Computed values

| crystal | space group | system | theory | remark | result |
|---|---|---|---|---|---|
| MgHfTiO5 | Cmc21 | ε_biax = +2.4% in the (001) plane, all other strains zero | r2SCAN | - | reciprocal of the direction-averaged inverse hole effective mass 1.060 m₀; E(ε) − E(0) 17.52 meV/atom; mean in-plane stress (negative in compression) 9.363 GPa |
| AlGa3S4I4 | Cm | - | rVV10 | - | reciprocal of the direction-averaged inverse hole effective mass 0.784 m₀ |
| Ag2GeSTe2 | Cmc21 | - | TASK | - | reciprocal of the direction-averaged inverse hole effective mass 0.774 m₀; median optical transition energy 3.837 eV |
| C4S6 | P21/c | -1% biaxial strain in the (010) plane | r2SCAN+D3(BJ) | - | reciprocal of the direction-averaged inverse hole effective mass 1.784 m₀ |
| KSrGeO3F | P-6m2 | - | r2SCAN | doubtful | reciprocal of the direction-averaged inverse hole effective mass 1.608 m₀ |
| AuTaBr6 | R-3 | at 8 GPa | GLLB-SC | doubtful | reciprocal of the direction-averaged inverse hole effective mass 0.565 m₀ |
| ScCsTe2O8 | P-3m1 | - | r2SCAN | doubtful | reciprocal of the direction-averaged inverse hole effective mass 2.909 m₀ |
| CaMg2As2O8 | R-3 | - | TASK | - | reciprocal of the direction-averaged inverse hole effective mass 3.404 m₀ |